DFT (r2SCAN) run on LuLiO2 (R-3m) finished: density = 7.65 g/cm^3, energy relative to competing phases = 76 meV/atom, atomization energy per atom = 5.97 eV per atom
DFT (r2SCAN) run on ScOF (Fddd) finished: density = 3.81 g/cm^3, energy relative to competing phases = 35 meV/atom, atomization energy per atom = 6.62 eV per atom